Computed values

Ru2ThBa3O9 in C2/c, no. 15
functional: r2SCAN
calculated minimum vertical gap between the valence and conduction bands: 0.47 eV

In2CoZr6 in P-62m, no. 189
functional: r2SCAN
lowest antisite pair formation energy: 0.83 eV